Simulation summary

With SevenNet-0 (machine-learned potential), we obtain for monoclinic PbCoF₄ (C2/m) a lowest zone-center optical phonon frequency (negative if imaginary) of 40.25 cm-1.

Calculations on rhombohedral MnFeF₆ (R-3) with MACE-MPA-0 (machine-learned potential) (remark: not the ground state) yield a lowest zone-center optical phonon frequency (negative if imaginary) of -165.0 cm-1.

With SevenNet-l3i5 (machine-learned potential), we obtain for orthorhombic Ga₂HfO₅ (Cmcm) a lowest zone-center optical phonon frequency (negative if imaginary) of 49.26 cm-1.

With SevenNet-l3i5 (machine-learned potential), we obtain for HfSn3S6Se2 (C2) a lowest zone-center optical phonon frequency (negative if imaginary) of 46.17 cm-1.

Calculations on tetragonal Ta₅Zr₂ (I4/mmm) with PET-OMAD-S (machine-learned potential) yield a lowest zone-center optical phonon frequency (negative if imaginary) of 45.43 cm-1.

Calculations on orthorhombic Au₆PbBi (Pmm2) with HSE06 yield a lowest zone-center optical phonon frequency (negative if imaginary) of 25.65 cm-1.

With PET-MAD-S 1.6 (machine-learned potential), we obtain for monoclinic Hg₄Zn₂SeTe₅ (Cm) a lowest zone-center optical phonon frequency (negative if imaginary) of 19.61 cm-1.

With PET-OMat-S (machine-learned potential), we obtain for UNi2Si2 (P4/nmm) a lowest zone-center optical phonon frequency (negative if imaginary) of 64.87 cm-1.

Calculations on rhombohedral LaPdCuGa (R3m) with HSE06 yield a lowest zone-center optical phonon frequency (negative if imaginary) of 54.27 cm-1.

Calculations on trigonal Pb₂H₃Cl (P-3m1) with PET-OMat-S (machine-learned potential) yield a lowest zone-center optical phonon frequency (negative if imaginary) of -489.8 cm-1.

With MACE-MPA-0 (machine-learned potential), we obtain for BaPtZn3 (Pm-3m) a lowest zone-center optical phonon frequency (negative if imaginary) of 36.21 cm-1.

With PBEsol, we obtain for monoclinic TiZnCd₂In₃ (C2/m) a lowest zone-center optical phonon frequency (negative if imaginary) of 18.63 cm-1.